Simulation summary

Si(100)-(2×1) with the dangling bond of every dimer atom saturated by one H, Cl atom (in Cl3In; bonded to In, and to Si of the surface) of reacted InCl3 (inserted into a surface Si-Si bond), at a coverage of 0.85/nm² by r²SCAN ΔSCF on r²SCAN+rVV10 geometries (remark: not checked against measurements; other products may be lower) => core-level Cl 2p3/2 binding-energy shift (relative to Cl bonded to In in gaseous InCl3) -1.51 eV, initial-state part of the Cl 2p3/2 shift (relative to Cl bonded to In in gaseous InCl3) 0.35 eV, final-state (screening) part of the Cl 2p3/2 shift (relative to Cl bonded to In in gaseous InCl3) -1.86 eV
α-cristobalite SiO2(101) slab with single (Q3) silanols at a coverage of 4.9 nm⁻², Cl atom (in Cl2MoO; bonded to Mo) of the adsorbed product of the step O-MoOCl3* + H → O-MoOCl2* + HCl (earlier: MoOCl4 binds at O-H and loses Cl as HCl), at a coverage of 0.61/nm² by HSE06 ΔSCF on r²SCAN+rVV10 geometries (remark: not checked against measurements; the product may have lower forms) => core-level Cl 2p3/2 binding-energy shift (relative to Cl bonded to Mo in gaseous MoOCl4) -1.42 eV